Calculated properties

orthorhombic-phase (100) Hf0.5Zr0.5O2 on top of a-SiO2, O atom (bonded to 1 H at 0.98 Å, 1 Si at 1.67 Å and 1 Hf at 2.35 Å; bonded to the added H; 0.5 Å into the amorphous SiO2 from the interface) at an O vacancy with added 2 H (charge +4; 0.7 Å into the amorphous SiO2 from the interface) in a stack by HSE06 (remark: one small model of the interface; the alloy is an ordered stand-in; the passivant doesn't stay bonded at the defect) => q_IAO(O) in the ground state -0.79 e
reaction Pt(CH3)2(cod)(g) + 20 N2O(g) → Pt(s) + 10 CO2(g) + 9 H2(g) + 20 N2(g), cod: 1,5-cyclooctadiene by rev-vdW-DF2 (remark: this method missed its lab check, putting depositions too far uphill) => electronic energy change of the reaction, ΔE -44.12 eV, ΔG at 200 °C with each gas at 1 bar -58.53 eV, ΔG at 300 °C with each gas at 1 bar -61.00 eV, ΔG at 400 °C with each gas at 1 bar -63.54 eV
reaction TaHCp2* → TaH(Cp)* + (Cp)* on N-terminated ε-TaN(10-11) by harmonic transition-state theory on RPBE//rev-vdW-DF2 (remark: an adsorbate's ring lies on the surface, and has nearly left its metal) => log10 of the rate constant of the forward reaction in s⁻¹ at 200 °C 8.2, log10 of the rate constant of the forward reaction in s⁻¹ at 300 °C 9.1, log10 of the rate constant of the forward reaction in s⁻¹ at 400 °C 9.7
fluorinated m-HfO2(-111) with 18.3 F/nm², etch step *HfF4 + *O + HF(g) + HF(g) → *HfF4-F + *O-H + HF(g) (HF splitting its H-F bond over HfF4 and O, with a second HF as the proton's relay), at a site where one Hf atom starts bonded to O at 1.96, O at 1.98, O at 2.22, F at 2.01, F at 2.05, F at 2.14, F at 2.34 Å, 1.31 nm² cell by RPBE//r2SCAN+rVV10 (remark: not checked against measurements; a better way to the gas may need less; the product is barely a minimum; the surface is metastable, as it has a lower form) => ΔE_des of the gaseous product 0.11 eV